First-principles data

Pa2Ni6Ir2P (space group Amm2); DFT-r2SCAN; atomic volume: 14.3 A^3/atom